Computed values

SrRh2Cu (R3m) by r²SCAN → absorption of a small sphere in water (400 to 700 nm) 12 μm²/μm³, absorption of a small sphere in water (700 to 1350 nm) 4.4 μm²/μm³
thallium manganese chloride Tl₂MnCl₆ (Fm3̄m, cubic) by HSE → theoretical band gap 1.54 eV
calcium platinum silicide Ca₃Pt₂Si₄ (C2/m, monoclinic) by r²SCAN → electrons per atom (filled shells, Pt 5d) 9.1, band centre from the Fermi level (filled shells, Pt 5d) -4.37 eV, electrons per atom (filled shells, Si 3p) 3.3, band centre from the Fermi level (filled shells, Si 3p) -3.39 eV
yttrium nickel aluminum germanide Y₂Ni₄AlGe₃ (P4̄m2, tetragonal) by r²SCAN → bulk modulus 133 GPa